Computed values

Formula & Case & Theory & CBM depth below vacuum [eV] & measured \\
\hline
(001) tetragonal cuprous sulfide surface & 10.4 Å thick & GGA-PBEsol & 3.59 & Cu2S (P21/c): electron affinity 4.2 eV (p-type) \\